| Formula | Space group | lab value | Method | Result |
|---|---|---|---|---|
| PdAu7 | #225 | - | PET-OMat-S (machine-learned potential) | Hill shear modulus 14.46 GPa; VRH-averaged elastic modulus E 41.95 GPa; single-crystal elastic constant C11 150.7 GPa; single-crystal elastic constant C12 135.0 GPa; single-crystal elastic constant C44 21.73 GPa; isotropic Poisson ratio (VRH) 0.450 |
| V2HfSi | Fm-3m | - | PET-OMat-S (machine-learned potential) | Hill shear modulus 32.44 GPa; VRH-averaged elastic modulus E 90.48 GPa; single-crystal elastic constant C11 152.3 GPa; single-crystal elastic constant C12 138.3 GPa; single-crystal elastic constant C44 77.71 GPa; isotropic Poisson ratio (VRH) 0.395 |
| IrCoNiAl | #216 | - | PET-OMat-S (machine-learned potential) | Hill shear modulus 54.20 GPa; VRH-averaged elastic modulus E 149.1 GPa; single-crystal elastic constant C11 213.6 GPa; single-crystal elastic constant C12 193.3 GPa; single-crystal elastic constant C44 135.8 GPa; isotropic Poisson ratio (VRH) 0.376 |
| cubic SrZrO3 | Pm-3m | SrZrO3 (Pnma): Poisson's ratio 0.25; SrZrO3 (perovskite, Pnma): Young's modulus 170 GPa | MACE-MPA-0 (machine-learned potential) | Hill shear modulus 87.84 GPa; VRH-averaged elastic modulus E 222.0 GPa; single-crystal elastic constant C11 315.9 GPa; single-crystal elastic constant C12 76.99 GPa; single-crystal elastic constant C44 71.38 GPa; isotropic Poisson ratio (VRH) 0.264 |
| WSnS4 | #74 | - | MACE-MPA-0 (machine-learned potential) | Hill shear modulus 23.02 GPa; VRH-averaged elastic modulus E 57.03 GPa |
| HfTa2WC4 | #160 | - | MACE-MPA-0 (machine-learned potential) | Hill shear modulus 198.4 GPa; VRH-averaged elastic modulus E 503.1 GPa; single-crystal elastic constant C11 612.7 GPa; single-crystal elastic constant C12 218.5 GPa; single-crystal elastic constant C13 251.6 GPa; single-crystal elastic constant C33 579.5 GPa |
| NaCl-type CdS | - | CdS (hexagonal, P63mc): shear modulus 15 GPa (293 K, polycrystal average from single-crystal data), Young's modulus 42 GPa (293 K, polycrystal average from single-crystal data), Poisson's ratio 0.38 (293 K, polycrystal average from single-crystal data) | PET-OMAD-S (machine-learned potential) | Hill shear modulus 35.86 GPa; VRH-averaged elastic modulus E 93.14 GPa; single-crystal elastic constant C11 133.9 GPa; single-crystal elastic constant C12 48.62 GPa; single-crystal elastic constant C44 31.93 GPa; isotropic Poisson ratio (VRH) 0.299 |
| La2Pd3IrGa4 | #99 | - | PET-MAD-S 1.6 (machine-learned potential) | Hill shear modulus 16.06 GPa; VRH-averaged elastic modulus E 45.81 GPa; single-crystal elastic constant C11 137.2 GPa; single-crystal elastic constant C12 64.10 GPa; single-crystal elastic constant C13 99.39 GPa; single-crystal elastic constant C33 145.2 GPa |
| Au2CuSn | #11 | - | PET-MAD-S 1.6 (machine-learned potential) | Hill shear modulus 15.47 GPa; VRH-averaged elastic modulus E 43.97 GPa |
| SiGe | #156 | - | PBE | Hill shear modulus 55.17 GPa; VRH-averaged elastic modulus E 132.8 GPa; single-crystal elastic constant C11 155.6 GPa; single-crystal elastic constant C12 38.89 GPa; single-crystal elastic constant C13 30.00 GPa |
| TiIr2NiSi4 | #6 | - | PET-OMat-S (machine-learned potential) | Hill shear modulus 19.24 GPa; VRH-averaged elastic modulus E 55.14 GPa; isotropic Poisson ratio (VRH) 0.433; v_L (polycrystal) 4.283 km/s; polycrystalline transverse sound velocity 1.473 km/s; Debye temperature from elastic constants 206.3 K |
| AgCu2Al | #166 | - | PET-MAD-S 1.6 (machine-learned potential) | Hill shear modulus 33.48 GPa; VRH-averaged elastic modulus E 92.05 GPa; single-crystal elastic constant C11 220.6 GPa; single-crystal elastic constant C12 88.32 GPa; single-crystal elastic constant C13 62.10 GPa; single-crystal elastic constant C33 236.9 GPa |
| DyCeFe2Si2 | #99 | - | PET-OMat-S (machine-learned potential) | Hill shear modulus 46.00 GPa; VRH-averaged elastic modulus E 118.1 GPa; single-crystal elastic constant C11 188.6 GPa; single-crystal elastic constant C12 68.42 GPa; single-crystal elastic constant C13 54.71 GPa; single-crystal elastic constant C33 114.6 GPa |
| TiMoN2 | #164 | - | PET-OMat-S (machine-learned potential) | Hill shear modulus 182.2 GPa; VRH-averaged elastic modulus E 454.2 GPa; single-crystal elastic constant C11 478.8 GPa; single-crystal elastic constant C12 153.4 GPa; single-crystal elastic constant C13 210.0 GPa; single-crystal elastic constant C33 624.2 GPa |
| Al2InGaO6 | #146 | - | SevenNet-l3i5 (machine-learned potential) | Hill shear modulus 91.91 GPa; VRH-averaged elastic modulus E 238.5 GPa; single-crystal elastic constant C11 355.8 GPa; single-crystal elastic constant C12 161.9 GPa; single-crystal elastic constant C13 106.7 GPa; single-crystal elastic constant C33 315.1 GPa |
| WMnB8 | #10 | - | SevenNet-l3i5 (machine-learned potential) | Hill shear modulus 128.0 GPa; VRH-averaged elastic modulus E 326.9 GPa |